Simulation summary

r²SCAN+rVV10 predicts that Pd2Se3 (R-3) (no spin) has a heat of formation of -0.30 eV per atom. r²SCAN+rVV10 gives Li3MnBiTe (R-3m) a heat of formation of -0.69 eV per atom. DFT (r2SCAN) gives lanthanum manganese cobalt silicide (LaMnCoSi2) (P4/nmm) a heat of formation of -0.65 eV per atom. DFT (r2SCAN) gives barium gadolinium oxide (BaGdO) (P21/m) a heat of formation of -2.02 eV per atom. r²SCAN+rVV10 gives B2As (Fddd) a heat of formation of -0.15 eV per atom. DFT (r2SCAN) predicts that strontium gallium sulfide (SrGaS3) (C2) has a heat of formation of -1.42 eV per atom. DFT (r2SCAN) gives Ru3Pt3Ga intermetallic (P-1) a heat of formation of -0.24 eV per atom. hybrid DFT (HSE06) gives Bi2Mn2O3Se2 (I4/mmm) a heat of formation of -1.13 eV per atom. DFT (r2SCAN) predicts that Zr2TiN4 (Fd-3m) has a heat of formation of -1.63 eV per atom. r²SCAN+U gives copper metasilicate (P21/c) a heat of formation of -2.15 eV per atom. Experiment gives ZnSiO3 (phase not stated) a formation enthalpy of -294.6 kcal/mol (298 K). hybrid DFT (HSE06) gives ilmenite-type ZnSiO3 (R-3) a heat of formation of -2.26 eV per atom. r²SCAN+rVV10 gives Rh2Si2Se (P21) a heat of formation of -0.69 eV per atom.